Calculated properties

crystal & space group & case & experimental value & theory & result \\
\hline
Hf2Zr3CrN6 & P-3m1 & Mo substituting for Hf, 1 in 6 & - & r2SCAN meta-GGA & cell parameter a 3.188 Å; c-axis lattice parameter 15.41 Å; mean dopant-site bond length (CN = 6) 2.281 Å; volume change per atom -0.535 % \\
TiGeO4 & Cm & - & - & r2SCAN meta-GGA & cell parameter a 11.85 Å; lattice parameter b 3.660 Å; c-axis lattice parameter 6.552 Å \\
BaCa2Mg9 & C2/m & Cu substituting for Mg (site 2 of 3), 1 in 27 & - & r2SCAN meta-GGA & cell parameter a 10.84 Å; lattice parameter b 6.257 Å; c-axis lattice parameter 10.63 Å; mean dopant-site bond length (CN = 6) 2.960 Å; volume change per atom -1.682 % \\
Ga2AlB2P5 & Cm & - & - & HSE06 hybrid DFT & cell parameter a 12.00 Å; lattice parameter b 3.556 Å; c-axis lattice parameter 8.815 Å; ρ_calc 3.460 g/cc; mean NN distance 2.090 Å; conventional unit cell angle β 118.9 deg \\
BaSnO3 & P4/mmm & -3% biaxial strain in the (001) plane & - & DFT (PBEsol) & cell parameter a 4.001 Å; c-axis lattice parameter 4.206 Å \\
Cs2TiF6 & Fm-3m & - & a = 8.96 Å (cubic, X-ray diffraction) & r2SCAN meta-GGA & cell parameter a 9.034 Å \\
SrScAg2 & P4/mmm & point defect In_Ag, 1/16 substitution & - & r2SCAN meta-GGA & cell parameter a 3.608 Å; c-axis lattice parameter 7.502 Å; mean dopant-site bond length (CN = 5) 3.046 Å; volume change per atom 0.921 % \\
Ba2TiSnO6 & Pmm2 & - & - & HSE06 hybrid DFT & cell parameter a 4.051 Å; lattice parameter b 8.054 Å; c-axis lattice parameter 4.122 Å \\